{"compound": "Cl6FeLiRb2", "space_group": "P4/mbm, tetragonal", "method": "r²SCAN+U+rVV10", "volume [Å³/atom]": 24.4}
{"compound": "Be3OF4", "space_group": "Amm2", "method": "r²SCAN", "energy of formation [eV/atom]": -3.33}
{"compound": "AgErTe2", "space_group": "P3m1, trigonal", "method": "optB86b-vdW", "remark": "4f moments left out", "net moment [μB/atom]": 0.00}
{"compound": "C2NiU", "space_group": "Amm2, orthorhombic", "method": "r²SCAN", "energy of formation [eV/atom]": -0.15}
{"compound": "AgInZr2", "space_group": "P4/mmm, tetragonal", "method": "r²SCAN", "density [g/cm³]": 8.08, "energy above competing phases [meV/atom]": 54, "cohesive energy [eV/atom]": 4.39, "states at Fermi level [per eV per atom]": 0.78}
{"compound": "H3MnRb", "space_group": "R-3m, rhombohedral", "method": "r²SCAN+rVV10", "energy of formation [eV/atom]": -0.17}
{"compound": "Ba2CdIScTe4", "space_group": "Cmc21, orthorhombic", "method": "r²SCAN", "energy of formation [eV/atom]": -1.55}
{"compound": "BeRuSi", "space_group": "Cmcm, orthorhombic", "method": "r²SCAN", "density [g/cm³]": 6.83, "energy above competing phases [meV/atom]": 87, "cohesive energy [eV/atom]": 5.48, "states at Fermi level [per eV per atom]": 0.03}